2H-WS$_{2}$, Ge substituting for W | DD-RSH-CAM (remark: further charges may be stable) | (0/-1) CTL above the VBM: 0.36 eV | (0/-1) CTL below the CBM: 1.26 eV | (-1/-2) CTL above the VBM: 1.01 eV | (-1/-2) CTL below the CBM: 0.61 eV
monoclinic Ca$_{4}$GeN$_{4}$ [P2$_{1}$/c], (001) face, Ca termination above N | r2SCAN | surface formation energy: 0.99 J m⁻²